Simulation summary

Formula	Symmetry	Functional	Result
Mo4NbN4	No. 87	r²SCAN+SOC	formation energy -0.50 eV atom⁻¹
TaCo3B2	P6/mmm	LDA	atomic volume 9.4 Å3/atom